Crystal  Space group  Case  Theory  Remark  Result
Cr3GaN  R-3m  Si substituting for Ga, 1 in 7  mBEEF  -  density of states within about 0.4 eV of the Fermi level 0.850 states/eV per atom
HfCoNiZn  F-43m  -  r²SCAN  -  density of states within about 0.4 eV of the Fermi level 0.671 states/eV per atom
Mo3VS4Te4  Imm2  neutral Te-on-Mo antisite (3-fold site), 24-atom cell  r²SCAN+rVV10  -  density of states within about 0.4 eV of the Fermi level 0.476 states/eV per atom
tetragonal Ag-Cu compound Ag3Cu  #129  -  optPBE-vdW  -  density of states within about 0.4 eV of the Fermi level 0.291 states/eV per atom
trigonal Hf-Au-Cu-Zn compound Hf3AuCu2Zn3  #157  -  r²SCAN-L  -  density of states within about 0.4 eV of the Fermi level 0.576 states/eV per atom
rhombohedral Ti4TaV3C4 (titanium tantalum vanadium carbide)  #160  -  HISS  -  density of states within about 0.4 eV of the Fermi level 0.500 states/eV per atom
triclinic Sc-Hf-Zr-Co compound Sc2HfZr2Co2  #1  -  PBEsol  -  density of states within about 0.4 eV of the Fermi level 1.130 states/eV per atom; energy of mixing from Sc2Zr3Co2 and Sc2Hf3Co2 in the C2/m structure 0.983 meV/atom
orthorhombic Sc4SbTe3  #65  -  LDA  -  density of states within about 0.4 eV of the Fermi level 0.709 states/eV per atom
Ca2AgAl7  C222  -  PBEsol  -  density of states within about 0.4 eV of the Fermi level 0.281 states/eV per atom
tetragonal Ta-Au compound TaAu5  #123  neutral Au vacancy (V_Au) (site 2 of 3), 24-atom cell  r²SCAN  -  density of states within about 0.4 eV of the Fermi level 0.446 states/eV per atom
tetragonal CoNi2Si3 (cobalt nickel silicide)  #123  -  HSE06  -  density of states within about 0.4 eV of the Fermi level 0.251 states/eV per atom
tetragonal PdNi2S4 (palladium nickel sulfide)  #141  neutral Ni-on-Pd antisite defect (Ni_Pd), 28-atom cell  r²SCAN  -  density of states within about 0.4 eV of the Fermi level 0.555 states/eV per atom
MgScAu4Zn2  R-3m  neutral Mg-on-Zn antisite, 32-atom cell  PBEsol  -  density of states within about 0.4 eV of the Fermi level 0.348 states/eV per atom
Y6GaSn2  P-62m  -  SOGGA11  -  density of states within about 0.4 eV of the Fermi level 1.310 states/eV per atom
Y-124 (Ba2YCu4O8)  -  Co at the Cu position (Co_Cu) (site 1 of 2), 12.5% Co  r²SCAN+rVV10  doubtful: the cells may be in different spin or electronic states, so their differences needn't come from the stated change  density of states within about 0.4 eV of the Fermi level 0.152 states/eV per atom
orthorhombic W2C (tungsten carbide)  #60  -  LDA  -  density of states within about 0.4 eV of the Fermi level 0.491 states/eV per atom